DFT results

compound & space group & system & functional & electron affinity (EA) [eV] \\
\hline
(11-20)-oriented AlScN2 surface & P3m1, No. 156 & thickness t = 6.6 Å & mBEEF & 2.16 \\